We ran HSE06 on Mn2ZrTe4 [C2/m] and found that its calculated minimum vertical gap between the valence and conduction bands is 0.10 eV.
When C14H13CuN3OS [P-1] is calculated with HSE06, the calculated minimum vertical gap between the valence and conduction bands is 2.96 eV.
We ran HSE06 on Sm4HoN5 [I4] (remark: 4f levels left out) and found that its calculated minimum vertical gap between the valence and conduction bands is 0.97 eV.
When Mg8V5O16 [P1] is calculated with HSE06, the calculated minimum vertical gap between the valence and conduction bands is 1.98 eV.
When SrGaCmO4 [I4mm] is calculated with HSE06, the calculated minimum vertical gap between the valence and conduction bands is 4.99 eV and the calculated electronic band gap E_g with SOC included is 4.66 eV.
When Rb2NaGaSb2 [Ibam] is calculated with HSE06, the calculated minimum vertical gap between the valence and conduction bands is 1.36 eV, the calculated electronic band gap E_g with SOC included is 1.11 eV and the calculated minimum direct band gap with spin-orbit coupling is 1.19 eV.
We ran HSE06 on TiRuCl6 [P31m] and found that its calculated minimum vertical gap between the valence and conduction bands is 2.31 eV and its calculated electronic band gap E_g with SOC included is 2.23 eV.
We ran HSE06 on BaCuP2O7 [P-1] and found that its calculated minimum vertical gap between the valence and conduction bands is 4.36 eV.
When CsAuS2 [P4/mbm] is calculated with HSE06, the calculated minimum vertical gap between the valence and conduction bands is 2.46 eV, the calculated electronic band gap E_g with SOC included is 2.01 eV and the calculated minimum direct band gap with spin-orbit coupling is 2.48 eV.
We ran HSE06 on KNaReH9 [Pnma] and found that its calculated minimum vertical gap between the valence and conduction bands is 6.72 eV, its calculated electronic band gap E_g with SOC included is 6.44 eV and its calculated minimum direct band gap with spin-orbit coupling is 6.49 eV.
We ran HSE06 on C14H13F3O5 [P-1] and found that its calculated minimum vertical gap between the valence and conduction bands is 4.96 eV and its calculated electronic band gap E_g with SOC included is 4.94 eV.
We ran GW (G0W0@r2SCAN) on sodalite-type tetracalcium trialuminate and found that its calculated minimum vertical gap between the valence and conduction bands is 6.75 eV, its VBM quasiparticle weight Z is 0.77 and its Z_CBM is 0.87.